DFT results

| Crystal | Symmetry | System | Method | Remark | Result |
|---|---|---|---|---|---|
| GaTaO4 | Cmmm | - | HSE | - | calculated Eg (direct) 3.592 eV |
| La2CoSn | R3m, no. 160 | (11-20) biaxial strain, ε = +1.6% | r²SCAN | without LO-TO splitting | top zone-centre optical mode 182 cm^-1 |